Task: estimate the PBEsol, Reuss's bound at 300 K result for Au4Tl3 (space group R-3m).
Answer: Reuss-averaged bulk modulus at 300 K (PBEsol) 68 GPa

Task: estimate the PBEsol, Reuss's bound at 300 K result for cubic AgZn2 (space group #227).
Answer: Reuss-averaged bulk modulus at 300 K (PBEsol) 97 GPa